Calculated properties

Calculations on cubic Cs₂PbBr₆ (space group Fm3̄m) (on the lattice of Cs2TiBr6) with hybrid DFT (HSE06) yield a calculated smallest direct gap of 1.387 eV.

With hybrid DFT (HSE06), we obtain for monoclinic Mg₂Cd₂Se₃Te (space group Cm) a calculated smallest direct gap of 0.712 eV.

Calculations on tetragonal BeCN₂ (space group I4̄m2) (at 5 GPa) with hybrid DFT (HSE06) yield a calculated smallest direct gap of 5.432 eV.

Calculations on rhombohedral LaCoH₆ (space group R3̄m) with hybrid DFT (HSE06) yield a calculated smallest direct gap of 3.437 eV.